First-principles data

r2SCAN run on La4As2O4S5 (space group No. 1) finished: C45 = 6.6 GPa, C46 = -4.4 GPa, C56 = 3.2 GPa
r2SCAN run on SrCuGaGe2 (space group I-4m2) finished: unscreened Drude plasma frequency ħω_p = 3.30 eV, minimum unscreened plasma energy over polarizations = 2.88 eV, lowest plasmon excitation energy = 13.93 eV, percentage of solar radiation absorbed by an opaque slab = 45 %, T_lum (film thickness 10 nm) = 17 %, width of the hyperbolic frequency range = 0.00 eV
r2SCAN+rVV10 run on K2TlGaBr4 (space group P2/m) finished: theoretical Eg^dir (with SOC) = 3.27 eV
r2SCAN+U shifted to the HSE06 gap run on Ba7Ca2Mn3Cr2O20 (space group No. 12) finished: zero-frequency electronic refractive index = 2.03, electronic dielectric constant = 4.11, refractive index at 589 nm = 2.10, long-wavelength refractive-index anisotropy = 0.094, birefringence at a wavelength of 589 nm = 0.114, threshold energy for direct absorption of 1 per micrometer = 2.30 eV
r2SCAN run on Fe4Co (space group C2/m) finished: saturation magnetization = 2.52 T, P(EF) = -41 %
r2SCAN run on BaMg10Zn2 (space group No. 69) finished: Ba 5p electron count per atom (filled states) = 6.0, EF-referenced center of mass of the occupied Ba 5p partial DOS = -13.60 eV, Zn 3d electron count per atom (filled states) = 10, EF-referenced center of mass of the occupied Zn 3d partial DOS = -7.41 eV
r2SCAN+rVV10 run on RbPb2NpCl8 (space group Pmmm) finished: conduction-band effective mass = 23.00 m_0
r2SCAN run on Zr2Ni3Zn9 (space group No. 15) finished: mean atoms-in-molecules (AIM) charge on Zr = 1.54 e, mean atoms-in-molecules (AIM) charge on Ni = -0.56 e, mean atoms-in-molecules (AIM) charge on Zn = -0.15 e
r2SCAN+rVV10 run on Cs2CePmSe4 (space group No. 10) finished: conduction-band effective mass = 0.62 m_0
r2SCAN run on Au2AlSn (space group No. 166) finished: absorption cross section per unit volume of a small sphere in water from 400 to 700 nm = 11 μm²/μm³, absorption cross section per unit volume of a small sphere in water from 700 to 1350 nm = 2.8 μm²/μm³
r2SCAN+rVV10 run on BiCdSe2Br (space group No. 62) finished: C11 = 58.6 GPa, C12 = 33.3 GPa, C13 = 31.9 GPa, C22 = 76.6 GPa, C23 = 28.1 GPa, C33 = 54.0 GPa
r2SCAN run on Pt2RhIn (space group No. 123) finished: imaginary part of the interband dielectric function at 3 eV = 14, imaginary part of the interband dielectric function at 5 eV = 5.9